Computed values

[Ru(H2O)6]^3+ + C2O4^2- = [Ru(C2O4)(H2O)4]^+ + 2 H2O (aqueous), ligand, in any protonation state: oxalate
functional: r2SCAN-D4/SMD//B3LYP-D4 with no outer waters
remark: the same calculation in ωB97M-V/SMD missed its lab check; the method's mean absolute error on like measurements is 8.8 log units
log10 of the binding constant at 25 °C: 28.2